Simulation summary

- Ba3HfZrSnO9 in #38: TPSS (remark: doubtful: it includes the strain energy of another functional's geometry) formation enthalpy -3.1 eV per atom
- HfTi2NbSi4 in #47, under biaxial strain of +2.4% in the (001) plane, other dimensions fixed: DFT (r2SCAN) electronic density of states near the Fermi level (within about 0.2 eV) 0.554 states/eV per atom, strain energy E_s 14.99 meV atom⁻¹, mean in-plane stress (negative in compression) 6.114 GPa